formula & space group & method & calculated band gap E$_{g}$ [eV] \\
\hline
YScCSe & P6$_{3}$mc & r²SCAN & 0.0 \\
Ba$_{8}$Bi$_{5}$F & I-4 & r2SCAN+rVV10 & 0.7 \\